DFT-PBEsol predicts that Cs2MgPbSe3S (space group Cm) has a harmonic average of the effective mass of holes over crystal directions of 0.558 mₑ, a modulus of rigidity (Hill average) of 10.69 GPa, a Hill Young's modulus EH of 27.35 GPa, a maximum phonon frequency at Γ (simulation cell) of 299.4 cm-1, a mixing enthalpy with respect to I-42m Cs2MgPbSe4 and I-42m Cs2MgPbS4 of 1.651 meV/atom and a ν (Hill average) of 0.279.

DFT (r2SCAN) gives K2InScS4 (space group P-3m1) a harmonic average of the effective mass of holes over crystal directions of 0.615 mₑ.

DFT (r2SCAN) predicts that the lead hafnium zirconium oxide Pb3Hf2ZrO9 (space group P3m1) has a harmonic average of the effective mass of holes over crystal directions of 0.905 mₑ.

TM gives the magnesium silver gallium telluride Mg2AgGaTe4 (space group I-42m) a harmonic average of the effective mass of holes over crystal directions of 0.366 mₑ.

PBEsol+U gives Zr2N2O (space group I4/mmm) (remark: doubtful) a harmonic average of the effective mass of holes over crystal directions of 0.734 mₑ.

r2SCAN+SOC predicts that Cu3VS3Se (space group R3m) has a harmonic average of the effective mass of holes over crystal directions of 0.686 mₑ.

DFT-PBEsol gives the potassium rubidium thallium chloride KRb2TlCl6 (space group R-3) a harmonic average of the effective mass of holes over crystal directions of 2.477 mₑ, a modulus of rigidity (Hill average) of 3.91 GPa, a Hill Young's modulus EH of 10.78 GPa, a ν (Hill average) of 0.380 and a polycrystalline P-wave velocity of 2.500 km/s.

DFT (r2SCAN) predicts that Ac2NTeI (space group C2/m) has a harmonic average of the effective mass of holes over crystal directions of 0.913 mₑ and a maximum phonon frequency at Γ (simulation cell) of 447.6 cm-1.

mTASK predicts that ScPO4 (scandium phosphate) (space group P21/c) has a harmonic average of the effective mass of holes over crystal directions of 1.150 mₑ.

DFT-PBEsol gives ordered Mg0.5Hg0.5S (space group I-42d) a harmonic average of the effective mass of holes over crystal directions of 0.457 mₑ, a modulus of rigidity (Hill average) of 16.72 GPa, a Hill Young's modulus EH of 45.81 GPa, a C11 of 69.51 GPa and a C12 of 51.73 GPa.

LDA+U predicts that VH4O2BrCl (space group Cm) (remark: not the ground state) has a harmonic average of the effective mass of holes over crystal directions of 2.789 mₑ and a highest spin moment of any atom of 2.181 μB.

DFT (LDA) gives La4InAgS8 (space group F-43m) a harmonic average of the effective mass of holes over crystal directions of 1.485 mₑ.

DFT (r2SCAN) predicts that Zn3STe2 (space group P3m1) has a harmonic average of the effective mass of holes over crystal directions of 0.255 mₑ.

hybrid DFT (HSE06) predicts that ordered Sn0.1Si0.3Ge0.6 (space group Cm) has a harmonic average of the effective mass of holes over crystal directions of 0.132 mₑ and a mixing enthalpy with respect to Imm2 SnGe9 and Imm2 SnSi9 of 14.31 meV/atom.

PBEsol+U gives BeZn3S2TeSe (space group Amm2) a harmonic average of the effective mass of holes over crystal directions of 0.345 mₑ.

DFT (r2SCAN) predicts that RbCdSbF6 (space group P312) (remark: doubtful) has a harmonic average of the effective mass of holes over crystal directions of 5.713 mₑ.

TASK gives the cesium gold iodide Cs3Au2I (space group Immm) (remark: doubtful) a harmonic average of the effective mass of holes over crystal directions of 1.921 mₑ.

WC gives the magnesium lanthanum gold phosphide MgLaAuP2 (space group P3m1) a harmonic average of the effective mass of holes over crystal directions of 0.282 mₑ.

r2SCAN+D4 predicts that RaInO6I (space group P312) (remark: doubtful) has a harmonic average of the effective mass of holes over crystal directions of 2.736 mₑ.

DFT (r2SCAN) gives the vanadium niobium oxide VNbO5 (space group P4/nmm) a harmonic average of the effective mass of holes over crystal directions of 2.756 mₑ.

vdW-DF3-opt1 predicts that the silver zinc indium sulfide AgZnInS3 (space group Cm) (remark: doubtful) has a harmonic average of the effective mass of holes over crystal directions of 0.995 mₑ.

DFT (LDA) predicts that Al3P2As (space group Imm2) has a harmonic average of the effective mass of holes over crystal directions of 0.349 mₑ.

WC predicts that Sc2O2Se (space group P-3m1) has a harmonic average of the effective mass of holes over crystal directions of 0.441 mₑ.

PBEsol+D3 predicts that the strontium gallium aluminum telluride SrGaAlTe4 (space group P4/nbm) has a harmonic average of the effective mass of holes over crystal directions of 0.222 mₑ.